Simulation summary

r2SCAN predicts that a neutral native P interstitial (P_i) in KNa2P in Pmmn (supercell of 32 atoms) has a net spin magnetization integrated over the cell of 1 μ_B and a maximum atom-resolved spin moment of 0.203 μ_B.